Q: What does r2SCAN give for Sr4V4O11 [Pm]?
A: The total magnetic moment per atom is 0.00 μB per atom.

Task: estimate the r²SCAN, for the best-conducting or the mean polarisation result for orthorhombic zirconium copper oxide (Zr4CuO2) [Cmcm, No. 63] (remark: above a zero of ε1 at 1.66 eV that is too damped to count).
Answer: energy ħω_pl of the lowest plasma resonance (highest-conductivity or mean polarisation) 14.84 eV

Task: estimate the r2SCAN result for the (20-1) surface of MnPt2Se6 [C2/m].
Answer: ionization potential 5.68 eV

Task: estimate the r2SCAN result for the (210) surface of SrGa2Sb2 [P2/m].
Answer: γ_surf 0.40 J/m2